DFT results

compound & space group & case & functional & remark & net magnetization [Bohr magnetons per atom] & experiment \\
\hline
HgNiF4 & P21/c & - & PBE+U & - & 0.00 & - \\
La2AlNiO6 & P4/mmm & -0.5% biaxial strain in the (001) plane & r2SCAN meta-GGA & - & 0.05 & - \\
Sc2FeSi2 & C2/m & - & GGA-PBE & - & 0.00 & - \\
AgFeO2 (silver iron oxide) & R-3m, no. 166 & +3% uniaxial strain along [1-100] & GGA-PBEsol & - & 0.26 & - \\
Ni-Ir compound NiIr & Imma, no. 74 & - & GGA-PBE & - & 0.13 & - \\
Mn-Fe-Pd-Ni compound MnFe2Pd4Ni5 & Pmm2, no. 25 & - & GGA-PBEsol & - & 1.17 & - \\
rutile-type VF2 & - & +1% biaxial strain in the (001) plane & WC+U & - & 1.00 & - \\
Eu-Bi compound EuBi3 & P4/mmm, no. 123 & +1.5% biaxial strain in the (001) plane & AM05+U & - & 0.00 & - \\
CdNiTiTe4 (cadmium nickel titanium telluride) & - & 2D form, +0.5% biaxial strain in its plane & GGA-PBE & - & 0.04 & - \\
L10 CoNi & P4/mmm & - & rev-vdW-DF2 & - & 1.13 & Co0.5Ni0.5 (alloy, Fm-3m): saturation moment per atom 1.14 μB \\
MgCuO2 (magnesium copper oxide) & Cm, no. 8 & - & GGA-PBE & - & 0.22 & - \\
α-MnS & - & at 12 GPa & r²SCAN+rVV10 & not the ground state & 2.36 & - \\